Calculated properties

With DD-r2SCAN, we obtain for a nearest-neighbor V_Ge–Li_i pair in diamond-cubic Ge (net spin 1 μB at charge -2 and 0 μB at charge -3) a trap level E_t − E_v (2-/3-) of 0.47 eV and a trap depth E_c − E_t (2-/3-) of 0.24 eV.
With HSE06 + a hydrogenic model with r2SCAN's band mass, we obtain for Ag_i in BiSbTe3 (space group P2/m) (an ordered alloy) (remark: an unsure finite-size correction; a lower state may be missing; spin-orbit coupling matters here, and is left out; less sure for a partly filled d or f shell; this method missed its lab check) a trap level E_t − E_v (1+/0) of 0.63 eV and a trap depth E_c − E_t (1+/0) of 0.00 eV.
With r2SCAN+rVV10 with HSE06 band edges, we obtain for Pd_Mg in ordered Mg0.75Cd0.25Te (space group P-43m) (an ordered alloy) (remark: spin-orbit coupling matters here, and is left out; less sure for a partly filled d or f shell; the host's gap may be too narrow) a trap level E_t − E_v (1+/0) of 0.59 eV, a trap depth E_c − E_t (1+/0) of 2.16 eV, a trap level E_t − E_v (0/1-) of 1.44 eV, a trap depth E_c − E_t (0/1-) of 1.32 eV, a trap level E_t − E_v (1-/2-) of 2.38 eV and a trap depth E_c − E_t (1-/2-) of 0.37 eV.
With hybrid DFT (HSE06), we obtain for a vacancy of C next to a vacancy of Si in 4H-SiC (space group P63mc) (in its lowest form at each charge) (remark: the spin is unsure; its two charges lie on unlike sites or axes; not checked against measurements) a trap level E_t − E_v (1+/0) of 1.11 eV, a pressure coefficient of ε(+1/0) − E_V of -12 meV/GPa and a pressure coefficient of E_C − ε(+1/0) of 14 meV/GPa.
With DD-RSH-CAM, we obtain for Cl_i in cubic La2O3 (remark: a lower state may be missing; r2SCAN misplaces the host's 4f levels; the host's gap may be too wide; the guest may have taken a host atom's site; this method missed its lab check) a trap level E_t − E_v (1+/0) of 1.93 eV, a trap depth E_c − E_t (1+/0) of 4.28 eV, a trap level E_t − E_v (0/1-) of 2.33 eV and a trap depth E_c − E_t (0/1-) of 3.89 eV.
Calculations on a nearest-neighbor Hf_Al–Hf_Al pair in theta-Al2O3 (in its lowest form at each charge) with DFT (r2SCAN) (remark: not checked against measurements) yield a trap level E_t − E_v (1+/0) of 4.38 eV, a pressure coefficient of ε(+1/0) − E_V of -7 meV/GPa and a pressure coefficient of E_C − ε(+1/0) of 52 meV/GPa.
Calculations on B_N in cubic BN (net spin 0 μB at charge +2 and 1 μB at charge +1) with DFT (r2SCAN) (remark: the spin is unsure; one charge would lose its carrier to a band; this method missed its lab check) yield a trap level E_t − E_v (2+/1+) of -0.11 eV and a trap depth E_c − E_t (2+/1+) of 5.11 eV.
With DD-RSH-CAM, we obtain for K_In in wurtzite InN (space group P6_3mc) (remark: an unsure finite-size correction; a charge may not be stable; a lower state may be missing; this method missed its lab check) a trap level E_t − E_v (4+/3+) of 0.18 eV and a trap depth E_c − E_t (4+/3+) of 0.50 eV.
Calculations on Sb_Ga in CuAu-I ordered In0.5Ga0.5As (an ordered alloy, in its lowest form at each charge) with DFT (r2SCAN) (remark: not checked against measurements) yield a trap level E_t − E_v (2+/1+) of 0.24 eV, a pressure coefficient of ε(+2/+1) − E_V of 8 meV/GPa and a pressure coefficient of E_C − ε(+2/+1) of 88 meV/GPa.
With DD-r2SCAN, we obtain for interstitial Ta in wurtzite GaN (space group P63mc) (net spin 0 μB at charge +5 and 1 μB at charge +4) (remark: the same atoms are lower as another defect; an unsure charge correction) a trap level E_t − E_v (5+/4+) of 0.83 eV and a trap depth E_c − E_t (5+/4+) of 2.86 eV.
With HSE06 on r2SCAN geometries, we obtain for interstitial Co in amorphous Nb2O5 (mean over cells' lowest sites) (remark: not checked against measurements; a learned potential made the glass; charge or spin leaves the guest in some cells; an electronic state is unsure) a trap level E_t − E_v (2+/0) of 3.96 eV.
Calculations on O_i in ordered Hf0.5Zr0.5O2 (space group Pc) (net spin 0 μB at charge +2 and 1 μB at charge +1, in a metastable form at charge +1) with hybrid DFT (HSE06) (remark: one charge is never the lowest (negative U)) yield a trap level E_t − E_v (2+/1+) of 1.53 eV and a trap depth E_c − E_t (2+/1+) of 4.09 eV.
With DD-r2SCAN, we obtain for H_i in rhombohedral LaAlO3 (net spin 1 μB at charge 0 and 0 μB at charge -1) (remark: one charge is never the lowest (negative U)) a trap level E_t − E_v (0/1-) of 3.74 eV and a trap depth E_c − E_t (0/1-) of 2.50 eV.
With DD-r2SCAN, we obtain for Sn_P in cubic GaP (net spin 2 μB at charge +1 and 1 μB at charge 0) (remark: the spin is unsure) a trap level E_t − E_v (1+/0) of 0.27 eV and a trap depth E_c − E_t (1+/0) of 2.08 eV. As measured, GaP (F-43m) has a defect level below the conduction band of 69 meV (for Sn, donor) and a defect level below the conduction band of 0.072 eV (for Sn, donor).
With r2SCAN with HSE06 band edges + a polaron self-interaction correction, we obtain for Zn_Al in normal spinel MgAl2O4 (remark: may be too deep; the host's gap may be too narrow; this method missed its lab check) a trap level E_t − E_v (0/1-) of 2.46 eV and a trap depth E_c − E_t (0/1-) of 4.72 eV.
Calculations on Co_Al in Al7BN8 (space group Cm) (an ordered alloy, on the 4b site with 4 N neighbours at a mean 1.90 Å) with DD-RSH-CAM (remark: less sure for a partly filled d or f shell; a charge may not be stable; this method missed its lab check) yield a trap level E_t − E_v (1-/2-) of 5.78 eV and a trap depth E_c − E_t (1-/2-) of 0.12 eV.
With DD-r2SCAN, we obtain for Sb_Y in bixbyite Y2O3 (on the Y site with 6 O neighbours at a mean 2.28 Å, net spin 0 μB at charge 0 and 1 μB at charge -1, in a metastable form at charge -1) (remark: one charge is never the lowest (negative U)) a trap level E_t − E_v (0/1-) of 5.59 eV and a trap depth E_c − E_t (0/1-) of 1.23 eV.
With DD-r2SCAN, we obtain for a nearest-neighbor W_Hf–H_i pair in m-HfO2 (net spin 1 μB at charge -2 and 0 μB at charge -3) a trap level E_t − E_v (2-/3-) of 5.76 eV and a trap depth E_c − E_t (2-/3-) of 0.82 eV.
With DD-RSH-CAM, we obtain for Ni_Hf in HfSiO4 (space group I4_1/amd) (remark: less sure for a partly filled d or f shell; this method missed its lab check) a trap level E_t − E_v (2+/1+) of 1.23 eV, a trap depth E_c − E_t (2+/1+) of 7.66 eV, a trap level E_t − E_v (1+/1-) of 2.09 eV, a trap depth E_c − E_t (1+/1-) of 6.80 eV, a trap level E_t − E_v (1-/2-) of 2.30 eV and a trap depth E_c − E_t (1-/2-) of 6.59 eV.
With DD-PBE0 on r2SCAN geometries, we obtain for interstitial Co in amorphous WO3 (mean over cells' lowest sites) (remark: not checked against measurements; a learned potential made the glass) a trap level E_t − E_v (3+/2+) of 1.82 eV.
With HISS, we obtain for Ga on Zn's site next to a vacancy of Zn in wurtzite ZnO (space group P63mc) (net spin 2 μB at charge +1 and 1 μB at charge 0) (remark: this method missed its lab check) a trap level E_t − E_v (1+/0) of 0.97 eV and a trap depth E_c − E_t (1+/0) of 2.49 eV.
With hybrid DFT (HSE06), we obtain for the (C_Se)_2 complex on adjacent sites across the thickness of a free-standing 2H-WSe2 single layer (remark: such values missed their lab check) a trap level E_t − E_v (1+/0) of -0.19 eV, a trap depth E_c − E_t (1+/0) of 2.27 eV, an ε(+1/0) vs. vacuum of -5.67 eV, a trap level E_t − E_v (0/1-) of 0.80 eV, a trap depth E_c − E_t (0/1-) of 1.27 eV and an ε(0/-1) vs. vacuum of -4.67 eV.
Calculations on an added tungsten atom in amorphous SiOₓ at x = 1.5 (mean over cells' lowest sites) with r2SCAN+rVV10 on r2SCAN geometries (remark: not checked against measurements; the glass is a bond-switching model; inside a band) yield a trap level E_t − E_v (2+/1+) of -0.01 eV.
With G₀W₀@r2SCAN + r2SCAN relaxation energies, we obtain for Re_Ca in fluorite CaF2 (remark: spin-orbit coupling matters here, and is left out; less sure for a partly filled d or f shell; the host's gap may be too narrow; not converged with the cell's size; not checked against measurements) a trap level E_t − E_v (2+/1+) of 5.93 eV.